Computed values

- hydroxylated α-Al₂O₃(0001) (15.3 bridging OH/nm²), O atom (in C3H7AlO; bonded to C and Al) of the adsorbed product of the step O-H* + O-AlMe(OiPr)* → (O)2Al(OiPr)* + CH4 (earlier: AlMe2(OiPr) monomer binds at O-H and loses Me as CH4), adsorbed at a surface density of 0.73 × 10¹⁴ per cm²: r2SCAN+rVV10 (remark: the product may have lower forms) Δz above the uppermost heavy atom of the adsorbate-free surface 2.3 Å
- clean m-HfO₂(001), C atom (bonded to 3 F and C; C-F 1.31 to 1.43 Å, C-C 1.54 Å) of intact adsorbed hexafluoroacetylacetone (enol), adsorbed at a surface density of 0.95 × 10¹⁴ per cm²: r2SCAN+rVV10 (remark: the surface is metastable, as it has a lower form; at best metastable, as a reacted form is lower; a bond of the surface opens) Δz above the uppermost heavy atom of the adsorbate-free surface 1.9 Å